r2SCAN on r2SCAN+rVV10 geometries predicts that a polar o-phase (Pca21) HfO$_{2}$ (111) film with 6 layers of metal ions and vacuum on both sides (P$_{s}$ ∥ c, OH⁻-covered positive face and H⁺-covered negative face (1 each), 2 Y on Hf and 1 V_O per 45 Å² cell, dopants in the surface cation layer under the OH⁻) (remark: not checked against measurements; includes a lasting rearrangement of the host; sensitive to the arrangement of H) has a change in the vacuum level difference across the slab relative to the undoped slab (positively polarised face minus negatively polarised face) of -0.92 eV.
r2SCAN predicts that tin-doped GeO$_{2}$ in the rutile (P42/mnm) structure (Sn on 2.08% of Ge sites, 7.5×10²⁰ Sn atoms per cm³) (neutral dopants arranged periodically, cell fixed to the undoped r2SCAN cell) (remark: not checked against measurements) has an average linear lattice expansion if the cell were free to relax of 0.206 %, a fractional change in the c lattice constant if the supercell were relaxed of 0.251 %, an eigenstrain perpendicular to the c axis of 0.184 %, a fractional lattice constant change divided by dopant number density of 2.76 Å³ and a calculated bandgap variation arising from impurity-induced lattice strain alone of -0.088 eV.
r2SCAN on HSE06 geometries predicts that the complex formed by nitrogen in an interstitial position and a substitutional tin impurity at the hafnium site (N$_{i}$–Sn$_{Hf}$) in baddeleyite-type hafnium dioxide (charge +2, spin 1/2, about C1 symmetry, nucleus: Hf with 7 O at 2.06 to 2.27 Å and 1 N at 2.38 Å, 2.38 Å from the atom with the most spin) (remark: the isotropic part lacks core polarization) has an isotropic hyperfine coupling constant of ¹⁷⁷Hf of -9.54 MHz and a dipolar ¹⁷⁷Hf hyperfine coupling constant T (A∥ = a$_{iso}$ + 2T) of -0.76 MHz.
HSE06 predicts that a Ga vacancy near the Al$_{2}$O$_{3}$/As-terminated In$_{0.5}$Ga$_{0.5}$As(001) interface (8.4 Å deep in In$_{0.5}$Ga$_{0.5}$As at the lower interface 2, As-terminated In$_{0.5}$Ga$_{0.5}$As(001)/Al$_{2}$O$_{3}$, 4 As neighbours) (remark: one site in one model; one charge is only metastable; the defect moves or rebonds away from this site; not converged with the cell's size; this method missed its lab check) has a (+1/0) charge transition level above the VBM of In$_{0.5}$Ga$_{0.5}$As of 1.01 eV, a thermodynamic transition level (+1/0), energy below the conduction band edge of In$_{0.5}$Ga$_{0.5}$As of -0.49 eV, a +1/0 CTL referenced to the VBM of amorphous Al$_{2}$O$_{3}$ of 4.60 eV, a thermodynamic transition level (+1/0), energy below the conduction band minimum of amorphous Al$_{2}$O$_{3}$ of 0.84 eV, a (+1/-3) charge transition level above the VBM of In$_{0.5}$Ga$_{0.5}$As of 0.59 eV and a thermodynamic transition level (+1/-3), energy below the conduction band edge of In$_{0.5}$Ga$_{0.5}$As of -0.07 eV.
ωB97M-V/SMD//B3LYP-D4 gives the aqueous cleavage of the Si-Si bond of SiHF-Si on an edge of a ten-atom cage cut from silicon and capped with H, as on a (100) face (a cluster model of silicon) by HF with H3O⁺ (3 further explicit waters, etchant at 1 mol/L, its parts already together, associative path) (remark: this method missed its lab check; B3LYP-D4 and ωB97M-V disagree, so the saddle may be misplaced) a Gibbs free energy barrier at 25 °C (largest rise from the reactants or any preceding minimum) of 99.8 kJ/mol and a log10 of the Eyring rate constant per bond (s⁻¹) at 25 °C and 1 M preassociated etchant of -4.7.
r2SCAN gives In on Si's site near the interface of amorphous SiO2 on amorphous InGaZnO4 (model 2) (3.0 Å into the amorphous SiO2 from interface 1, at a site bonded to 4 O) (remark: one site in one model; shallow levels aren't counted; a charge that is stable in HSE06 wasn't tried in r2SCAN) a most stable charge state over the full E$_{F}$ range of the a-InGaZnO$_{4}$ bandgap of -1 e.
CCSD(T)//ωB97X-D3(BJ) predicts that gaseous WFCl4 (name: tetrachlorofluorotungsten) (remark: not checked against measurements) has an ionization energy without geometry relaxation of 8.88 eV, an ionization energy (adiabatic) of 8.66 eV, a vertical electron affinity of 2.96 eV, an adiabatic EA of 3.29 eV and a vertical electron detachment energy of the anion of 3.54 eV.
r2SCAN+rVV10 gives a surface N atom (bonded to 5 Ti, and to Ta of the adsorbate; level with the adsorbate-free surface's top heavy atom) beside the adsorbed product of the step TaCl5 → TaCl4* + Cl* on clean (100)-oriented TiN surface (surface concentration Γ = 0.86 nm⁻²) (remark: the product may have lower forms) a min. N-Ti bond distance of 2.01 angstrom, a max. N-Ti bond distance of 2.20 angstrom and an interatomic distance of the N-Ta bond (substrate to adsorbate) of 1.98 angstrom.